Computed values

Cr3Ni (Pm-3n), substitutional Zn on the Ni site (ZnNi), 1 in 8 by r2SCAN+rVV10 → electronic DOS in a window of about ±0.4 eV centered on the Fermi energy 1.251 states/eV per atom
C2CaRhRu (I-4m2), substitutional Pd on the Ru site (PdRu), 1 in 5 by DFT (LDA) → electronic DOS in a window of about ±0.4 eV centered on the Fermi energy 0.307 states/eV per atom
SiTe3Y (P-31m), substitutional P on the Te site (PTe), 1 in 18 by r2SCAN+D3(BJ) → length of lattice vector a 7.226 Å, unit-cell parameter c 7.155 Å, d_avg (doped site to nearest atom) 2.187 Å, relative change in volume per atom -2.752 %
Sr3SiO5 (P4/ncc), Ag substituting for Sr (6-fold site), 1 in 12 by r2SCAN+D4 → substitution energy 6.58 eV
Cu6La2Sr (P6/mmm), (10-10) surface, 19.1 Å film by AM05 → work function Φ 2.90 eV
BaO5Se2 (C2/c) by SevenNet-l3i5+D3(BJ) (machine-learned potential) → heat of formation -1.51 eV atom⁻¹
AlLuO6Y2 (R-3), neutral H in an interstitial position (H_i), 30-atom cell by r2SCAN+D3(BJ)-ATM → net spin magnetization integrated over the cell 1 μ_B, maximum local spin moment 0.155 μ_B
Au2Tm (I4/mmm), (001) surface, 9.0 Å film by PBEsol+SOC → electronic DOS in a window of about ±0.2 eV centered on the Fermi energy 3.157 states/eV per atom, maximum local spin moment 1.170 μ_B, highest atom-resolved orbital moment m_L in absolute value 2.181 μ_B